Computed values

DFT-r2SCAN gives TiPdPtCu [I-4m2] an ε2^inter(0.5 eV) of 3.5, an ε2^inter(0.75 eV) of 9.2, an ε2^inter(1 eV) of 20, an ε2^inter(1.25 eV) of 33, an ε2^inter(1.5 eV) of 39 and an ε2^inter(2 eV) of 29.
r²SCAN+rVV10 predicts that SrPb2P2 [R-3m, #166] has an electron effective mass of 0.18 m_e.